GaAlAs2 (P3m1) / PBE+D3(BJ) (remark: without LO-TO splitting) / top zone-centre optical mode 359 1/cm